[DFT (PBEsol)] AuCu2GaS4 in I-42m, S_Au⁰, relative to the pure elements, supercell of 32 atoms: formation energy = 1.2 eV
[TASK] CaV2O5 in Pmmn, Fe_Ca, substitution level 1/4 (remark: not the ground state): net spin moment of the cell = 12 μB, largest spin moment on one atom = 3.741 μB
[mBEEF] Tl2CSe2S in Cc: hole mass (harmonic mean over directions) = 1.355 m_e
[r2SCAN meta-GGA] KHgSe(001) surface in C2/m, 21.7-Å-thick slab: electron affinity = 2.4 eV